Simulation summary

Al substituting for Si at the (101) twin boundary in MnP-type NiSi, substituting on the most open Si site, one solute atom per 1.01 nm²
functional: DFT (r2SCAN)
remark: not checked against measurements
energy of the segregated solute minus that of the solute on a substitutional site in bulk NiSi: -0.14 eV